DFT results

We ran PBE0-D3(BJ)/SMD//B3LYP-D4 with 12 explicit outer waters on the ligand-exchange equilibrium [Hf(HO₂)(OH)₃(H₂O)₂] + H₂O₂ ⇌ [Hf(HO₂)₂(OH)₂(H₂O)₂] + H₂O in water (ligand, in any protonation state: peroxide) (remark: not checked against measurements, and ωB97M-V/SMD's mean absolute error on binding constants is 1.8 log units) and found that its logarithm of the equilibrium constant (log_10 K) at 25 °C is 0.3. We ran rev-vdW-DF2 on the reaction of adsorbed Ti(NH₂)Br₃ to give adsorbed Ti(HBr)(NH)Br₂ on a slab of TiN(100) terminated by N/Ti (remark: this method missed its lab check) and found that its forward barrier Ea,fwd, referenced to the adsorbed reactant is 2.86 eV. When NiAs-type platinum monobismuthide (after r2SCAN structural relaxation) is calculated with r2SCAN + Boltzmann transport with a constant relaxation time (remark: this method missed its lab check on Hall coefficients for a constant mean free path), the low-field Hall coefficient R0 for H ∥ a at T = 295 K is -0.846 ×10⁻¹⁰ m³/C, the low-field ordinary Hall coefficient RH at 295 K for B ∥ c is -1.01 ×10⁻¹⁰ m³/C and the ordinary Hall coefficient R0 in the weak-field limit at 295 K, averaged over directions (negative for electron-like carriers) is -0.899 ×10⁻¹⁰ m³/C. We ran PBEsol on m-phase Hf₀.₅Zr₀.₅O₂ (P21/c) containing yttrium at 12.5% and tungsten at 6.25% of all cations (fully relaxed Hf₁₃Zr₁₃Y₄W₂O₆₄ supercell, one special quasi-random structure) and found that its mean static dielectric constant at fixed strain is 20.6, its lowest principal static dielectric constant at constant strain is 16.5, its ε2^S (static, ε1^S ≤ ε2^S ≤ ε3^S, principal values) is 21.5 and its largest principal static dielectric constant at fixed strain is 23.7.